Computed values

Cu<sub>4</sub>TiS<sub>4</sub> (copper titanium sulfide) [I-42m]
functional: r²SCAN+rVV10
calculated band gap E<sub>g</sub>: 1.58 eV

Ca<sub>2</sub>CrN<sub>3</sub> (calcium chromium nitride) [P-1]
functional: DFT (PBE)
enthalpy of formation: -0.99 eV atom⁻¹

Na<sub>2</sub>Ni<sub>3</sub>S<sub>4</sub> (sodium nickel sulfide) [Fmmm]
functional: HSE06 hybrid DFT
calculated band gap E<sub>g</sub>: 1.70 eV

Ti2SbTe2 [R-3m]
functional: DFT (PBE)
calculated band gap E<sub>g</sub>: 0.00 eV

ScMgAu [P-62m]
functional: r2SCAN meta-GGA
compression modulus: 86 GPa

LiRuO<sub>2</sub> (lithium ruthenium oxide) [Pnnm]
functional: r2SCAN meta-GGA
remark: the magnetic order is undecided
net magnetization: 0.06 μB per atom

MnB<sub>4</sub>O<sub>7</sub> [F-43m]
functional: r2SCAN meta-GGA
calculated lowest direct bandgap: 2.05 eV

PbPd<sub>2</sub>O<sub>6</sub> (lead palladium oxide) [P-31m]
functional: HSE06 hybrid DFT
calculated band gap E<sub>g</sub>: 1.03 eV

LaSeS [P2<sub>1</sub>/c]
functional: r2SCAN meta-GGA
volume per atom: 25.1 Å³ per atom

Fr<sub>2</sub>HgGeTe<sub>4</sub> [I-42m]
functional: r²SCAN+rVV10
volume per atom: 39.4 Å³ per atom

Co-Pt-Be compound Co<sub>2</sub>PtBe<sub>2</sub> [I4/mmm]
functional: r2SCAN meta-GGA
enthalpy of formation: -0.37 eV atom⁻¹

RbNa<sub>3</sub>Pd<sub>2</sub>C<sub>4</sub> (rubidium sodium palladium carbide) [P2<sub>1</sub>/m]
functional: r²SCAN+rVV10
shear modulus: 19.3 GPa
elastic modulus: 50.8 GPa

chalcopyrite MgSnP<sub>2</sub>
functional: r2SCAN meta-GGA
net magnetization: 0.00 μB per atom

Ru-Pt compound RuPt<sub>3</sub> [Pm-3m]
functional: r2SCAN meta-GGA
formation energy ΔE<sub>cp</sub> relative to the most competing phases: 53 meV per atom
density of states at the Fermi level: 0.96 per eV per atom

Hf<sub>2</sub>AsON [P3m1]
functional: r²SCANh
volume per atom: 14.5 Å³ per atom

Ba2EuNiTa2O9 [P-3m1]
functional: r²SCAN+U
enthalpy of formation: -3.12 eV atom⁻¹

LiH [Fm-3m]
functional: DFT (PBE)
compression modulus: 36 GPa
experiment: bulk modulus = 36 GPa (NaCl)

NaB<sub>4</sub>CN<sub>3</sub> [Cmcm]
functional: r2SCAN meta-GGA
shear modulus: 68 GPa
elastic modulus: 167 GPa

K<sub>2</sub>AgAsBr<sub>6</sub> [Fm-3m]
functional: r²SCAN+rVV10
net magnetization: 0.00 μB per atom

Na<sub>3</sub>TiOF<sub>5</sub> [P2<sub>1</sub>]
functional: r2SCAN meta-GGA
compression modulus: 52 GPa

KCrI<sub>3</sub> (potassium chromium iodide) [Pnma]
functional: r²SCAN fit to orders, Monte Carlo
Curie temperature from energy mapping: 226 K

double perovskite Cs<sub>2</sub>NaScF<sub>6</sub>
functional: r2SCAN meta-GGA
calculated band gap volume deformation potential: -0.63 eV
bandgap shift per unit pressure: 15.3 meV per GPa
calculated dE_g^dir/d ln V: -0.95 eV

LiCoS2 [I-42d]
functional: r2SCAN meta-GGA
maximum magnetic moment on an individual atom: 2.08 μB
μ<sub>0M</sub>: 0.00 T
modulus of the electron spin polarization P(E<sub>F</sub>): 0.0 %
energy advantage of parallel spin alignment over the best alternative arrangement: -148 meV per magnetic atom

MnScTaO<sub>5</sub> (manganese scandium tantalum oxide) [Cmc2<sub>1</sub>]
functional: DFT (PBE)
enthalpy of formation: -2.71 eV atom⁻¹